crystal, space group, case, method, result
rhombohedral perovskite GaLaO₃, -, -, r2SCANh, net magnetic moment 0.00 μB per atom
LaMg₄Ni, P-62m, -, LDA, repulsion by spin fluctuations μₛ 0.52
Sc₅SiTe₅, C2/m, (20-1) face, r2SCAN+rVV10, surface energy 0.66 J/m²
AgRuSn₄, I422, spin-orbit: if heavy, "Eliashberg theory (on r2SCAN's linear response, with PBEsol's spin-orbit correction)", "superconducting temperature by isotropic Eliashberg theory in r2SCAN, with any correction for spin-orbit coupling 0.5 K; superconducting temperature by anisotropic Eliashberg theory in r2SCAN, with any correction for spin-orbit coupling 0.5 K; electron-phonon coupling λ in r2SCAN, with any correction for spin-orbit coupling 0.46; logarithmic mean energy of the phonons that couple in r2SCAN, with any correction for spin-orbit coupling 10.7 meV; Sommerfeld coefficient γ in r2SCAN, with any correction for spin-orbit coupling 7.11 mJ/(mol K²); London penetration depth without defects in r2SCAN, with any correction for spin-orbit coupling 62 nm"